Computed values

According to AM05, Na5LiO6 (R32) (remark: doubtful: it includes the strain energy of another functional's geometry) has an energy of mixing from LiO and NaO in the P-6m2 structure of 64.78 meV/atom.
According to HSE06, NaLiO2 (P-6m2) (remark: doubtful: the cell and its end members may not have kept one structure) has an energy of mixing from LiO and NaO in the P-6m2 structure of 193.1 meV/atom.
At the AM05 level, NaLi2O3 (R32) (remark: doubtful: it includes the strain energy of another functional's geometry) shows an energy of mixing from LiO and NaO in the P-6m2 structure of 104.0 meV/atom.